Simulation summary

α-Si3N4 [P31c, no. 159] ([0001] axis strained uniaxially by +1.2%) was studied in PET-OMat-S+D3(BJ) (machine-learned potential), where its energy relative to the unstrained cell equals 1.781 meV/atom and its uniaxial stress, positive in tension equals 4.554 GPa. W3GaN [Pm-3m, no. 221] ([001] axis strained uniaxially by -3.6%) was studied in PET-OMat-S (machine-learned potential), where its energy relative to the unstrained cell equals 30.32 meV/atom and its uniaxial stress, positive in tension equals -19.44 GPa. Within Stillinger-Weber (force field), Zn5S3Se2 [R3m, no. 160] ([1-100] axis strained uniaxially by -1.2%) is found to have an energy relative to the unstrained cell of 0.791 meV/atom and a uniaxial stress, positive in tension of -1.001 GPa. t-HfO2 (ε_biax = -2% in the (110) plane) was studied in DFT (PBE), where its energy relative to the unstrained cell equals 12.58 meV/atom and its mean in-plane stress, positive in tension equals -9.095 GPa. SiZrO4 [I-4m2, no. 119] (ε_biax = -1.2% in the (001) plane) was studied in DFT (PBE), where its energy relative to the unstrained cell equals 3.249 meV/atom and its mean in-plane stress, positive in tension equals -3.507 GPa. In3GaN4 [P3m1, no. 156] (ε_biax = +1.2% in the (10-10) plane) was studied in vdW-DF-cx, where its energy relative to the unstrained cell equals 2.901 meV/atom and its mean in-plane stress, positive in tension equals 2.564 GPa. Within MACE-MPA-0 (machine-learned potential), SnSi3Ge4 [P-43m, no. 215] (ε_biax = -2% in the (001) plane) is found to have an energy relative to the unstrained cell of 5.676 meV/atom and a mean in-plane stress, positive in tension of -1.959 GPa. Within PET-MAD-S 1.6+D3(BJ) (machine-learned potential), WMo3S6Se2 [Pmm2] (+1.2% shear strain between [100] and [001]) is found to have an energy relative to the unstrained cell of 0.651 meV/atom and a shear stress of 0.959 GPa. Within DFT (PBE), ZB GaAs ([111] axis strained uniaxially by +2%) is found to have an energy relative to the unstrained cell of 3.406 meV/atom and a uniaxial stress, positive in tension of 2.258 GPa. Within PET-OMAD-S (machine-learned potential), Ni6Al7In2 [R3, no. 146] ([1-100] axis strained uniaxially by +1.2%) is found to have an energy relative to the unstrained cell of 1.163 meV/atom and a uniaxial stress, positive in tension of 2.149 GPa. Within MACE-MPA-0+D3(BJ) (machine-learned potential), monoclinic Ga2O3 (ε_biax = +1.2% in the (001) plane) is found to have an energy relative to the unstrained cell of 3.068 meV/atom and a mean in-plane stress, positive in tension of 3.775 GPa. rocksalt CaTe ([001] axis strained uniaxially by +1%) was studied in DFT (r2SCAN), where its energy relative to the unstrained cell equals 0.800 meV/atom and its uniaxial stress, positive in tension equals 0.812 GPa. InGa3Sb4 [P3m1, no. 156] (ε_biax = +1.5% in the (0001) plane) was studied in DFT (PBE), where its energy relative to the unstrained cell equals 4.173 meV/atom and its mean in-plane stress, positive in tension equals 1.352 GPa. Within SevenNet-0+D3(BJ) (machine-learned potential), GeSi5N8 [Pm, no. 6] (ε_biax = -2.4% in the (001) plane) is found to have an energy relative to the unstrained cell of 16.73 meV/atom and a mean in-plane stress, positive in tension of -10.58 GPa. TaAg3 [Pm-3m, no. 221] ([111] axis strained uniaxially by +3%) was studied in DFT (PBE) (remark: doubtful), where its energy relative to the unstrained cell equals 5.222 meV/atom. InAl2PAs2 [Imm2] (-1.2% biaxial strain in the (010) plane) was studied in DFT (PBE), where its energy relative to the unstrained cell equals 3.014 meV/atom and its mean in-plane stress, positive in tension equals -1.651 GPa. Within DFT (r2SCAN), HfSiO4 [P-6m2, no. 187] (ε_biax = -1% in the (10-10) plane) is found to have an energy relative to the unstrained cell of 1.644 meV/atom and a mean in-plane stress, positive in tension of -1.139 GPa. Within MACE-MPA-0 (machine-learned potential), Ge3C [P-4m2] (-2.4% biaxial strain in the (110) plane) is found to have an energy relative to the unstrained cell of 8.896 meV/atom and a mean in-plane stress, positive in tension of -3.618 GPa. Within DFT (PBEsol), KLaSn2O6 [P4/mmm, no. 123] (+2.4% (001) biaxial strain, out-of-plane dimension fixed) is found to have an energy relative to the unstrained cell of 16.05 meV/atom and a mean in-plane stress, positive in tension of 7.819 GPa. Within PBE+D3(BJ), SnPtS4 [C2/m] (+3% biaxial strain in the (001) plane, other dimensions held) is found to have an energy relative to the unstrained cell of 13.54 meV/atom and a mean in-plane stress, positive in tension of 3.380 GPa. Tl [P63/mmc, no. 194] (ε_biax = +0.5% in the (0001) plane) was studied in PET-OMAD-S (machine-learned potential), where its energy relative to the unstrained cell equals 0.195 meV/atom and its mean in-plane stress, positive in tension equals 0.216 GPa. Ga2AlN3 [I-4m2] (+1.5% shear strain between [100] and [001]) was studied in CHGNet 0.3.0 (machine-learned potential), where its energy relative to the unstrained cell equals 0.712 meV/atom and its shear stress equals 1.364 GPa. β-Ta [P42/mnm, no. 136] (ε_biax = +1% in the (001) plane) was studied in EAM (force field), where its energy relative to the unstrained cell equals 3.763 meV/atom and its mean in-plane stress, positive in tension equals 3.254 GPa. Within r2SCAN+D3(BJ)-ATM, Al4B4N4As3P [P-6m2] (+4.5% biaxial strain in the (0001) plane, other dimensions held) is found to have an energy relative to the unstrained cell of 98.12 meV/atom and a mean in-plane stress, positive in tension of 20.09 GPa. Within PET-OMat-S (machine-learned potential), Zr2TiNiSi4 [Pm, no. 6] ([010] axis strained uniaxially by -1%) is found to have an energy relative to the unstrained cell of 0.675 meV/atom and a uniaxial stress, positive in tension of -1.448 GPa. Within DFT (LDA), trigonal Te [P3121] (+1.5% uniaxial strain along [11-20]) is found to have an energy relative to the unstrained cell of 0.721 meV/atom and a uniaxial stress, positive in tension of 0.466 GPa. BiNiO3 [R3c, no. 161] (+1.6% (0001) biaxial strain, out-of-plane dimension fixed) was studied in MACE-MPA-0 (machine-learned potential) (remark: doubtful: it relaxed to a cell whose proportions differ from the given one's by over 8%), where its energy relative to the unstrained cell equals 7.344 meV/atom and its mean in-plane stress, positive in tension equals 5.607 GPa. BaCaTi2O6 [P4mm, no. 99] ([110] axis strained uniaxially by +2%) was studied in rigid-ion Morse (force field) (remark: doubtful), where its energy relative to the unstrained cell equals 3.722 meV/atom and its uniaxial stress, positive in tension equals 4.853 GPa. Within PET-OMat-S (machine-learned potential), Ga3AlAs3Sb [Cm, no. 8] ([001] axis strained uniaxially by -1.6%) is found to have an energy relative to the unstrained cell of 1.977 meV/atom and a uniaxial stress, positive in tension of -1.530 GPa. Within PET-OMAD-S+D3(BJ) (machine-learned potential), 2H-AgInO2 (-3% (0001) biaxial strain, out-of-plane dimension fixed) is found to have an energy relative to the unstrained cell of 21.61 meV/atom and a mean in-plane stress, positive in tension of -8.595 GPa. Within PET-OMat-S (machine-learned potential), ZrNbRu2Si2 [Pm, no. 6] (ε_biax = +1% in the (010) plane) is found to have an energy relative to the unstrained cell of 2.708 meV/atom and a mean in-plane stress, positive in tension of 2.494 GPa. MoRu3 [P3m1, no. 156] ([0001] axis strained uniaxially by +1%) was studied in DFT (r2SCAN), where its energy relative to the unstrained cell equals 2.189 meV/atom and its uniaxial stress, positive in tension equals 5.137 GPa.